a NiGe/InP(110) stack was studied in r²SCAN, where its interfacial energy σ equals 0.87 J/m2. Within r²SCAN, a LaIr2/AlGaN2(0001) stack is found to have an interfacial energy σ of 1.73 J/m2. a VNi3/SiGe(110) stack was studied in r²SCAN, where its interfacial energy σ equals 0.17 J/m2. Within r²SCAN, a Pb/InGaAs2(001) stack is found to have an interfacial energy σ of 0.48 J/m2. Within r²SCAN, a W/Si(111) stack is found to have an interfacial energy σ of 1.35 J/m2. a LaPd3/ZnO(0001) stack was studied in r²SCAN, where its interfacial energy σ equals -2.15 J/m2. an IrSi/4H-SiC(0001) stack was studied in r²SCAN, where its interfacial energy σ equals 1.56 J/m2. an IrGa/β-Ga2O3(001) stack was studied in r²SCAN, where its interfacial energy σ equals 0.84 J/m2. Within r²SCAN, a ZrNi/Ge(001) stack is found to have an interfacial energy σ of 0.06 J/m2. Within r²SCAN, a Hf3Rh5/In2AsP(001) stack is found to have an interfacial energy σ of 0.68 J/m2. an Y3Si5/GaN(0001) stack was studied in r²SCAN, where its interfacial energy σ equals 0.71 J/m2. Within r²SCAN, a Ti3AlC2/ZnO(10-10) stack is found to have an interfacial energy σ of -2.96 J/m2. Within r²SCAN, a LaSn3/AlSb(001) stack is found to have an interfacial energy σ of -0.07 J/m2. a TaIr3/AlGaN2(10-10) stack was studied in r²SCAN, where its interfacial energy σ equals 2.55 J/m2. Within r²SCAN, a Sc3Si5/InGaAs2(001) stack is found to have an interfacial energy σ of 0.05 J/m2. Within r²SCAN, a Zr3Si2/diamond(110) stack is found to have an interfacial energy σ of 3.38 J/m2. a Pd/InGaAs2(110) stack was studied in r²SCAN, where its interfacial energy σ equals -1.35 J/m2. Within r²SCAN, a WN/ZnTe(110) stack is found to have an interfacial energy σ of -0.62 J/m2. Within r²SCAN, a Cr3Si/InAlP2(001) stack is found to have an interfacial energy σ of 1.66 J/m2. an ErGa2/6H-SiC(0001) stack was studied in r²SCAN, where its interfacial energy σ equals 1.60 J/m2. Within r²SCAN, an YH2/GaN(0001) stack is found to have an interfacial energy σ of 0.96 J/m2. Within r²SCAN, Al on ZnTe(001) is found to have an interfacial energy σ of 0.86 J/m2. a VCoSi/6H-SiC(0001) stack was studied in r²SCAN, where its interfacial energy σ equals 2.58 J/m2. Sc5Si3 on Si(110), with segregated W was studied in r²SCAN, where its interfacial energy σ equals 0.47 J/m2.